DFT (r2SCAN) run on orthorhombic Al10LaNi2 [No. 63] finished: wavelength (dip in reflectance) = 410 nm, reflectance (dip in reflectance) = 62 %
DFT (r2SCAN) run on tetragonal MgRaSi [No. 129] finished: wavelength (dip in reflectance) = 420 nm, reflectance (dip in reflectance) = 46 %